Task: estimate the B1WC result for ReCaF$_{6}$ (space group No. 148) (-1.6% uniaxial strain along [0001]) (remark: doubtful: the cell may not be fully relaxed).
Answer: strong-absorption onset (α = 10 μm⁻¹) 7.612 eV, reflectivity at 589 nm 3.217 %, optical constant n at 589 nm 1.437, optical constant n at 193 nm 1.582 and k at 193 nm 0.002

Task: estimate the EAM (force field) result for Al$_{5}$NiWTi (space group No. 3) (remark: doubtful: it relaxed to a cell whose proportions differ from the given one's by over 8%).
Answer: cell volume per atom 16.1 Å³/atom

Q: What does PET-OMat-S (machine-learned potential) give for Pb$_{3}$Cr$_{3}$STe$_{5}$ (space group No. 8)?
A: The bulk modulus B$_{0}$ is 30 GPa.

Task: estimate the MS0 result for Na$_{2}$HI (space group No. 123).
Answer: cell volume per atom 27.3 Å³/atom

Task: estimate the r2SCAN result for ScY$_{3}$O$_{6}$ (space group No. 148) (+3% uniaxial strain along [0001]).
Answer: computed lowest direct band-gap energy E$_{dir}$ 5.015 eV

Q: What does mBEEF give for Mn$_{3}$Ge (space group No. 221) (+3% shear strain between [001] and [110]) (remark: doubtful)?
A: The E(ε) − E(0) is 2.499 meV atom⁻¹ and the stress in shear is 2.550 GPa.

Task: estimate the AK13 result for MnGaNO (space group Pca21) (remark: not the ground state).
Answer: maximum atom-resolved spin moment 4.540 Bohr magnetons and median photon energy of the optical transitions 7.864 eV

Q: What does PBEsol give for FeSb2O6 (space group P-31m)?
A: The formation energy from the elements is -1.34 eV/atom.

Q: What does PBE0-1/3 give for TaPb$_{2}$FeO$_{6}$ (space group No. 87) (remark: not the ground state)?
A: The net spin moment is 0.50 μB per atom.

Task: estimate the HSE06+D3 result for CH3Cl (space group Cmc21) (at 3 GPa).
Answer: computed electronic band gap 7.37 eV

Task: estimate the Stillinger-Weber (force field) result for Hg5S3Se2 (space group Cm) (+1.6% uniaxial strain along [010]).
Answer: E(ε) − E(0) 1.272 meV atom⁻¹ and tension-positive uniaxial stress 0.969 GPa

Q: What does revTPSS give for CuCo2Al3 (space group I4/mmm) (remark: doubtful: it includes the strain energy of another functional's geometry)?
A: The formation energy from the elements is -0.45 eV/atom.

Q: What does PBEsol give for CdHgTiSe4 (space group I-4) (remark: doubtful: two programs disagree under PBEsol)?
A: The harmonic average of the effective mass of holes over crystal directions is 0.607 mₑ.

Q: What does PBEsol give for Hf3Pb (space group Cmcm)?
A: The cell volume per atom is 21.5 Å³/atom.

Task: estimate the HSE06 result for CuAg$_{2}$PS$_{4}$ (space group No. 42).
Answer: cell volume per atom 20.4 Å³/atom

Task: estimate the r2SCAN result for MnLa$_{2}$CdO$_{6}$ (space group No. 146) (R3 order with 71% unlike pairs).
Answer: maximum atom-resolved spin moment 2.668 Bohr magnetons and total energy with respect to the R$\bar{3}$-ordered phase 149.4 meV atom⁻¹

Task: estimate the PET-MAD-S 1.6 (machine-learned potential) result for Ti$_{3}$WHfC$_{5}$ (space group No. 160).
Answer: lowest zone-centre optic mode frequency (negative when imaginary) 63.84 1/cm

Task: estimate the PET-OMat-S (machine-learned potential) result for Au$_{3}$Pd$_{4}$V (space group No. 69).
Answer: cell volume per atom 16.0 Å³/atom

Q: What does GW (G0W0@HSE06) give for PbSi$_{4}$O$_{9}$ (space group No. 5)?
A: The computed lowest direct band-gap energy E$_{dir}$ is 5.848 eV.

Task: estimate the WC result for PbCo$_{4}$Mn$_{3}$ (space group No. 123).
Answer: net spin moment 1.65 μB per atom

Task: estimate the HSE12s result for Al$_{5}$Ru$_{2}$Ti (space group No. 10) (on the lattice of TiNi2Al5).
Answer: computed electronic band gap 0.00 eV

Task: estimate the OFR2 result for GaAlTa$_{16}$ (space group No. 12).
Answer: DOS within ~0.4 eV of E$_{F}$ 0.967 states/eV per atom

Q: What does PBEsol+DMFT give for Mo$_{3}$Se$_{2}$S$_{2}$ (space group No. 12)?
A: The largest persistent d-electron local moment in the paramagnet is 0.472 Bohr magnetons, the largest instantaneous d-electron local moment is 1.783 Bohr magnetons and the mass enhancement factor is 1.284.

Q: What does GW (G0W0@LDA) give for ZnCd$_{2}$S$_{2}$Se (space group No. 156) (at 3 GPa)?
A: The computed electronic band gap is 1.19 eV.